Formula & Space group & Theory & Poisson's ratio (Hill average) & Longitudinal speed of sound in a polycrystal [km/s] & Transverse speed of sound in a polycrystal [km/s] & Elastic Debye temperature [K] \\
\hline
cubic LiCo$_{2}$Si & Fm$\bar{3}$m & DFT-HSE06 & 0.204 & 7.753 & 4.730 & 728.2 \\
NiSi2 & Fm-3m & DFT (LDA) & 0.347 & 6.914 & 3.349 & 478.8 \\